When Ba3ZrSn2O9 (space group #123) is calculated with DFT-r2SCAN, the crystal density is 6.801 g/cm^3, the nearest-neighbor distance averaged over all atoms is 2.242 Å, the a-axis lattice constant is 4.168 Å, the unit-cell parameter c is 12.43 Å and the mean Sn-site bond distance (CN = 5) is 2.073 Å.

When HfTiSe4 (space group #11) is calculated with DFT-PBEsol, the crystal density is 7.131 g/cm^3, the nearest-neighbor distance averaged over all atoms is 2.606 Å, the a-axis lattice constant is 7.153 Å, the cell parameter along the b axis is 3.776 Å, the unit-cell parameter c is 9.688 Å and the interaxial angle β in the conventional cell is 105.2 degrees.

We ran DFT-PBEsol on Ta3SbSe10 (space group #99) and found that its crystal density is 4.036 g/cm^3, its nearest-neighbor distance averaged over all atoms is 2.442 Å, its a-axis lattice constant is 6.698 Å, its unit-cell parameter c is 13.34 Å and its mean Se-site bond distance (CN = 2) is 2.532 Å.

When Pt7Au (space group #225) is calculated with DFT-PBEsol, the crystal density is 21.26 g/cm^3, the nearest-neighbor distance averaged over all atoms is 2.784 Å, the a-axis lattice constant is 7.874 Å and the mean Au-site bond distance (CN = 12) is 2.784 Å.